PBEsol+DMFT run on tetragonal SrRuGe3 (I4mm) finished: largest long-lived d-shell local moment in the paramagnetic state = 0.098 μ_B, largest instantaneous d-shell moment m_inst = 1.433 μ_B, mass enhancement factor = 1.072
PBEsol+DMFT run on orthorhombic Ca2Rh2Ag (Immm) finished: largest long-lived d-shell local moment in the paramagnetic state = 0.166 μ_B, largest instantaneous d-shell moment m_inst = 1.072 μ_B, mass enhancement factor = 1.266
PBEsol+DMFT run on cubic NbTiMn4 (F-43m) finished: largest long-lived d-shell local moment in the paramagnetic state = 0.604 μ_B, largest instantaneous d-shell moment m_inst = 2.075 μ_B, mass enhancement factor = 1.568
PBEsol+DMFT run on trigonal Ni9In2Sb (P-3m1) finished: largest long-lived d-shell local moment in the paramagnetic state = 0.142 μ_B, largest instantaneous d-shell moment m_inst = 0.993 μ_B, mass enhancement factor = 1.697
PBEsol+DMFT run on B2 WMo finished: largest long-lived d-shell local moment in the paramagnetic state = 0.083 μ_B, largest instantaneous d-shell moment m_inst = 1.714 μ_B, mass enhancement factor = 1.056
PBEsol+DMFT run on tetragonal FePt2Ni (P4/mmm) finished: largest long-lived d-shell local moment in the paramagnetic state = 2.817 μ_B, largest instantaneous d-shell moment m_inst = 2.980 μ_B
PBEsol+DMFT run on cubic VZn3 (Pm-3m) finished: largest long-lived d-shell local moment in the paramagnetic state = 0.752 μ_B, largest instantaneous d-shell moment m_inst = 2.198 μ_B, mass enhancement factor = 1.720
PBEsol+DMFT run on rhombohedral Ir4Co (R-3m) finished: largest long-lived d-shell local moment in the paramagnetic state = 0.811 μ_B, largest instantaneous d-shell moment m_inst = 1.670 μ_B, mass enhancement factor = 1.518
PBEsol+DMFT run on tetragonal BaTiN2 (P4/nmm) finished: largest long-lived d-shell local moment in the paramagnetic state = 0.013 μ_B, largest instantaneous d-shell moment m_inst = 1.382 μ_B
PBEsol+DMFT run on tetragonal Zr2TiC3 (I4/mmm) finished: largest long-lived d-shell local moment in the paramagnetic state = 0.004 μ_B, largest instantaneous d-shell moment m_inst = 1.475 μ_B, mass enhancement factor = 1.016
PBEsol+DMFT run on TiSi (P63/mmc) finished: largest long-lived d-shell local moment in the paramagnetic state = 0.125 μ_B, largest instantaneous d-shell moment m_inst = 1.645 μ_B, mass enhancement factor = 1.153
PBEsol+DMFT run on Nb2W2RuC5 (P3m1) finished: largest long-lived d-shell local moment in the paramagnetic state = 0.098 μ_B, largest instantaneous d-shell moment m_inst = 1.657 μ_B, mass enhancement factor = 1.088
PBEsol+DMFT run on Fe2NiSi (F-43m) finished: largest long-lived d-shell local moment in the paramagnetic state = 2.348 μ_B, largest instantaneous d-shell moment m_inst = 2.608 μ_B
PBEsol+DMFT run on rhombohedral La2Ni3Ge (R-3m) finished: largest long-lived d-shell local moment in the paramagnetic state = 0.096 μ_B, largest instantaneous d-shell moment m_inst = 1.027 μ_B, mass enhancement factor = 1.303
PBEsol+DMFT run on tetragonal ZrTa2Ru (P4mm) finished: largest long-lived d-shell local moment in the paramagnetic state = 0.055 μ_B, largest instantaneous d-shell moment m_inst = 1.498 μ_B, mass enhancement factor = 1.030
PBEsol+DMFT run on hexagonal TaMoSi (P-62m) finished: largest long-lived d-shell local moment in the paramagnetic state = 0.094 μ_B, largest instantaneous d-shell moment m_inst = 1.708 μ_B, mass enhancement factor = 1.071
PBEsol+DMFT run on rhombohedral Rh2CoAl4 (R-3m) finished: largest long-lived d-shell local moment in the paramagnetic state = 0.222 μ_B, largest instantaneous d-shell moment m_inst = 1.365 μ_B, mass enhancement factor = 1.225
PBEsol+DMFT run on hexagonal Sc3CoAl3Ge2 (P-62m) finished: largest long-lived d-shell local moment in the paramagnetic state = 0.055 μ_B, largest instantaneous d-shell moment m_inst = 1.373 μ_B, mass enhancement factor = 1.068
PBEsol+DMFT run on Ti3AlN2 MAX phase finished: largest long-lived d-shell local moment in the paramagnetic state = 0.138 μ_B, largest instantaneous d-shell moment m_inst = 1.536 μ_B, mass enhancement factor = 1.180
PBEsol+DMFT run on cubic TiOsAl2 (F-43m) finished: largest long-lived d-shell local moment in the paramagnetic state = 0.000 μ_B, largest instantaneous d-shell moment m_inst = 1.600 μ_B
PBEsol+DMFT run on tetragonal PtNiSi (P4/nmm) finished: largest long-lived d-shell local moment in the paramagnetic state = 0.000 μ_B, largest instantaneous d-shell moment m_inst = 0.948 μ_B, mass enhancement factor = 1.084
PBEsol+DMFT run on A15 Mo3Sn (Pm-3n), (110) in-plane biaxial strain of -1.6% finished: largest long-lived d-shell local moment in the paramagnetic state = 0.038 μ_B, largest instantaneous d-shell moment m_inst = 1.762 μ_B, mass enhancement factor = 1.115
PBEsol+DMFT run on tetragonal YRu2P2 (I4/mmm), strained +2.25% in shear between [100] and [001] finished: largest long-lived d-shell local moment in the paramagnetic state = 0.042 μ_B, largest instantaneous d-shell moment m_inst = 1.441 μ_B, mass enhancement factor = 1.072
PBEsol+DMFT run on MoPd3 (Pmmn) finished: largest long-lived d-shell local moment in the paramagnetic state = 0.312 μ_B, largest instantaneous d-shell moment m_inst = 1.884 μ_B, mass enhancement factor = 1.199